Calculated properties

rock-salt MgO, point defect C_O, total magnetic moment 1 μB for q = +5 and 0 μB for q = +4
functional: r2SCAN
remark: it has rearranged away from the named sites; one charge is never the lowest (negative U); an unsure charge correction; one charge would lose its carrier to a band; this method missed its lab check
(5+/4+) thermodynamic transition level above the valence band edge: -0.83 eV
(5+/4+) thermodynamic transition level below the conduction band edge: 6.52 eV

SiH₂Cl₂-adsorbed fluorinated α-Al₂O₃(0001) slab with 5.1 terminal and 5.1 bridging F per nm², coverage 0.73 per nm², reacted: split into SiH2Cl (on F) and Cl (on Al), 1 Si-Cl bond opened
functional: r2SCAN+rVV10
remark: not checked against measurements; other products may be lower
energy change on reactive adsorption of the gas-phase molecule (negative if exothermic): -1.02 eV

In₂O₃ in the Ia-3 structure with 2.08% substitution of O by I (9.5×10²⁰ cm⁻³), periodic dopants in the neutral charge state, lattice vectors of the r2SCAN-relaxed undoped host, spin-orbit effects omitted
functional: HSE06 on r2SCAN geometries
remark: this method missed its lab check
computed carrier-induced bandgap shift at matched electron density (undoped host, uniform neutralising background): -0.108 eV
optical band gap widening (undoped host, same electron concentration, jellium background): 1.134 eV
electron effective mass from the plasma frequency (undoped host in jellium, same n): 0.368 mₑ
unscreened plasma frequency of the undoped host with the same number of electrons in a jellium background: 1.89 eV

beta-Si₃N₄ (P6₃/m), Ti_Si–V_N pair, 3-coordinate N site, mean N–Si bond length 1.74 Å, spin-only moments 1 μB (charge -2) and 2 μB (charge -3)
functional: HSE06
remark: the spin is unsure; such values missed their lab check
E_rel (q = -2, from the q = -3 geometry): 0.68 eV
Huang-Rhys parameter for charge state -2, from the relaxed geometry of charge state -3: 11
effective phonon energy at charge -2, -2/-3 configuration coordinate: 50 meV
E_rel (q = -3, from the q = -2 geometry): 0.63 eV
Huang-Rhys parameter for charge state -3, from the relaxed geometry of charge state -2: 10
effective phonon energy at charge -3, -2/-3 configuration coordinate: 49 meV

Si-I, Au_Si–Mnᵢ pair, charge -1, spin 5/2, about C3v symmetry, nucleus: Si with 3 Si at 2.32 Å and 1 Au at 2.33 Å, 4.84 Å from the atom with the most spin
functional: DD-PBE0 on HSE06 geometries
remark: sensitive to the k-mesh
integrated spin magnetization in the atom's Voronoi volume: -0.001 electrons

A-La₂O₃, Hf_La–N_O pair, charge +1, spin 1/2, on the O site with 6 La at a mean 2.73 Å, about C1 symmetry, nucleus: O with 4 La at 2.36 to 2.48 Å, 4.88 Å from the atom with the most spin
functional: HSE06
remark: this charge is never the stable one
¹⁷O HFC principal value Aii (lowest in magnitude): -2.69 MHz
¹⁷O A-tensor eigenvalue of intermediate magnitude: -2.72 MHz
¹⁷O principal hyperfine coupling constant (largest in magnitude): -8.78 MHz
core spin-polarisation contribution to A_iso(¹⁷O): 1.64 MHz

cleavage of CH₃I* into CH₃* + I* on a D0₂₃ ZrAl₃(110) slab terminated by Al
functional: optB88-vdW//rev-vdW-DF2
remark: not checked against measurements
energy change of the surface reaction, each species adsorbed on its own: -1.89 eV

amorphous oxide of Ga and Zn in the atomic ratio 1:2, O atom (bonded to 4 Zn; 2.96 Å from the defect) at an O vacancy holding one H (charge +1; as H on metal; the missing O was bonded to 1 Ga and 2 Zn; nearest metals Ga at 1.7 Å, Zn at 2.0 Å, Zn at 2.1 Å, Ga at 3.0 Å and Zn at 3.4 Å)
functional: LAK on r2SCAN geometries
remark: such values missed their lab check; a learned potential made the glass
¹⁷O quadrupole coupling constant (C_Q): -1.52 MHz

a-InGaZnO₄ (cooling rate 270 K/ps), O atom (neighbours Ga at 1.90 Å (which has 4 O), Ga at 1.91 Å (4 O), Zn at 2.11 Å (5 O), In at 2.27 Å (5 O)), melt-quench model no. 7, without defects, 1 eV smearing, energy calibration from the experimental ZnO peak position
functional: LAK with a full core hole on r2SCAN geometries
remark: such values missed their lab check; a learned potential made the glass
onset energy of the oxygen K-edge NEXAFS spectrum at the 0.25 Mb level: 532.41 eV
center of gravity of the O K-edge absorption from 528 to 548 eV: 538.59 eV
energy of the 1st of 3 peaks in the oxygen K-edge X-ray absorption spectrum: 535.2 eV
O K-edge NEXAFS peak energy (2nd peak out of 3): 536.8 eV
hν at O K-edge XAS peak 3 of 3: 538.5 eV

amorphous oxide of In and Zn in the atomic ratio 1:5, H atom (neighbours Zn at 1.68 Å (which has 3 O), In at 2.19 Å (4 O); nearest O at 2.73 and 2.93 Å) at an O vacancy holding two H (charge 0; as two H on metals; the missing O was bonded to 2 In and 2 Zn; nearest metals Zn at 1.9 Å, In at 2.2 Å, In at 2.5 Å, Zn at 2.7 Å and Zn at 3.6 Å)
functional: r2SCAN
remark: such values missed their lab check, which had only other elements; a learned potential made the glass
²H QCC (C_Q): 0.047 MHz
quadrupole asymmetry parameter η: 0.32

amorphous oxide of In and Zn in the atomic ratio 1:1, O atom (bonded to 1 In and 3 Zn; 3.57 Å from the defect) at interstitial H (charge -1; as a hydroxyl; nearest metals Zn at 2.5 Å, In at 2.6 Å, In at 2.8 Å, Zn at 2.8 Å and In at 3.5 Å)
functional: HSE06 on r2SCAN geometries
remark: such values missed their lab check; a learned potential made the glass; it may ionize in a larger cell; metals trap two of the electrons, and in HSE06 such forms are almost never as stable as charge +1; includes a lasting rearrangement of the glass
¹⁷O quadrupole coupling constant (C_Q): -3.06 MHz

clean Mo(110), surface Mo atom (bonded to 10 Mo, and to O of the adsorbate; 0.1 Å above the adsorbate-free surface's top heavy atom; one of 2 alike) beside intact adsorbed BuPO3H2, surface concentration Γ = 0.65 nm⁻²
functional: r2SCAN ΔSCF on r2SCAN+rVV10 geometries
remark: its lab check passed, but had no case like this
Mo 3d5/2 BE (vs. EF, one-point calibration to experiment): 227.77 eV
XPS chemical shift of Mo 3d5/2 from the substrate component: -0.13 eV
initial-state Mo 3d5/2 chemical shift referenced to the substrate signal: 0.03 eV
core-hole screening contribution to the Mo 3d5/2 BE shift relative to the substrate signal: -0.16 eV

organosilicate glass (SiCOH) with one methyl group to each Si (modelled as Si22C22O33H66), reaction Si-O + CH3OH → Si-OCH3 + H-O of one molecule with one Si-O bond, at one 1.63 Å bond picked for a low transition state, with the attacked Si bonded to 3 O and 1 C, and the leaving O to 2 Si at an angle of 132° to the bond, at the transition state
functional: r2SCAN+rVV10
remark: the glass is a bond-switching model; the highest of 2 saddles
Bader effective charge of the Si being attacked: 3.15 e
partial charge (Bader) on the leaving O: -1.55 e
Bader charge on the O atom of the molecule: -1.32 e
q_Bader(transferred H): 0.67 e

bare GaSb(110), etch step (*Sb)2(*SbCl)GaCl → the surface without it + GaCl(g) (GaCl leaving; once the site has reacted with 1 Cl2), 1.58 nm² cell
functional: RPBE//r2SCAN+rVV10
remark: not checked against measurements; it's only for a move to another site
reaction energy to the adsorbed products, before desorption: 0.46 eV

m-HfO₂, vanadium dopant on a Hf site, charge -2, spin 3/2, about C1 symmetry, nucleus: O with 2 Hf at 1.96 to 2.06 Å and 1 V at 2.04 Å, 2.04 Å from the atom with the most spin
functional: HSE06
¹⁷O HFC principal value Aii (lowest in magnitude): 1.87 MHz
¹⁷O A-tensor eigenvalue of intermediate magnitude: 3.46 MHz
¹⁷O principal hyperfine coupling constant (largest in magnitude): 4.21 MHz
core spin-polarisation contribution to A_iso(¹⁷O): -0.02 MHz

polar orthorhombic (Pca21) HfO2 with Ti on 12.5% of the cation sites, clamped to the polar phase's (111) plane at 0% biaxial strain, in its own lowest orientation, one quasi-random Hf28Ti4O64 cell
functional: PBEsol
remark: not checked against measurements
shortest pseudocubic lattice parameter: 4.972 Å
median of the three pseudocubic lattice parameters: 5.013 Å
max(apc, bpc, cpc): 5.212 Å